PBEsol on HSE06 geometries predicts that silicon replacing hafnium complexed with nitrogen in an interstitial position (Si_Hf–Nᵢ) in m-HfO₂ (charge +2, spin 1/2, about C1 symmetry, nucleus: O with 3 Hf at 2.05 to 2.13 Å, 2.51 Å from the atom with the most spin) (remark: the sign means little, as η is near 1) has a ¹⁷O CQ of 0.51 MHz.